Simulation summary

## Co5NiPd2 [P3m1, No. 156], +1.5% isotropic strain within the (0001) plane
PBE results
density of states within about 0.2 eV of the Fermi energy: 0.951 states/eV per atom
spin polarisation in the vicinity of the Fermi level: -61.13 %
maximum spin magnetic moment on a single atom: 1.768 μ_B

## Mo6PtAl [Pm-3], +2.25% uniaxial strain along [111]
PW91 results
density of states within about 0.2 eV of the Fermi energy: 0.557 states/eV per atom

## AgIn [P4/mmm], +2.4% biaxial strain in the (001) plane
PW91 results
density of states within about 0.2 eV of the Fermi energy: 0.349 states/eV per atom
mean Fermi velocity ⟨v_F⟩: 11.51 10⁵ m/s

## Mo2Ta [I4/mmm, No. 139], lattice parameters set to WMo2 values
PW91 results
density of states within about 0.2 eV of the Fermi energy: 0.427 states/eV per atom

## TiWCo4 [F-43m]
r²SCAN results
density of states within about 0.2 eV of the Fermi energy: 0.816 states/eV per atom
spin polarisation in the vicinity of the Fermi level: -11.33 %
maximum spin magnetic moment on a single atom: 1.708 μ_B

## CSi3 [R3m, No. 160]
LDA results
density of states within about 0.2 eV of the Fermi energy: 0.200 states/eV per atom
mean Fermi velocity ⟨v_F⟩: 7.797 10⁵ m/s

## HfO4W [Cmmm, No. 65]
r²SCAN results
density of states within about 0.2 eV of the Fermi energy: 0.688 states/eV per atom

## Cd3B2Sn3C2 [P-6m2], +1.6% biaxial strain in the (0001) plane, other dimensions held
r²SCAN results
remark: doubtful
density of states within about 0.2 eV of the Fermi energy: 0.209 states/eV per atom

## Au2P2Pb [Cmcm, No. 63], (001) plane strained biaxially by +1.5%, remaining dimensions unchanged
vdW-DF-cx results
density of states within about 0.2 eV of the Fermi energy: 0.346 states/eV per atom
elastic strain energy: 6.063 meV atom⁻¹
half-trace of the in-plane stress tensor (compression negative): 2.936 GPa

## MnN2Sn [P3m1, No. 156], +0.75% isotropic strain within the (0001) plane
LDA results
density of states within about 0.2 eV of the Fermi energy: 0.491 states/eV per atom
spin polarisation in the vicinity of the Fermi level: -22.92 %
maximum spin magnetic moment on a single atom: 2.192 μ_B

## GeTa [F-43m, No. 216]
PBEsol results
density of states within about 0.2 eV of the Fermi energy: 0.818 states/eV per atom
mean Fermi velocity ⟨v_F⟩: 3.828 10⁵ m/s

## BiO2RhS [P4mm, No. 99]
PBEsol results
density of states within about 0.2 eV of the Fermi energy: 0.507 states/eV per atom

## Ga2In2Sr [Imm2, No. 44], -2.4% isotropic strain within the (010) plane
PBE+D3(BJ) results
density of states within about 0.2 eV of the Fermi energy: 0.313 states/eV per atom

## Ag3CdNiSe4 [P-43m, No. 215]
PBEsol results
density of states within about 0.2 eV of the Fermi energy: 0.742 states/eV per atom
spin polarisation in the vicinity of the Fermi level: 1.87 %
maximum spin magnetic moment on a single atom: 0.618 μ_B

## LuNbSe4 [P-6m2], +1% biaxial strain in the (0001) plane, other dimensions held
r²SCAN+D3(BJ) results
density of states within about 0.2 eV of the Fermi energy: 1.103 states/eV per atom

## AuBiS2 [P3m1, No. 156]
PBEsol results
density of states within about 0.2 eV of the Fermi energy: 0.260 states/eV per atom
mean Fermi velocity ⟨v_F⟩: 5.255 10⁵ m/s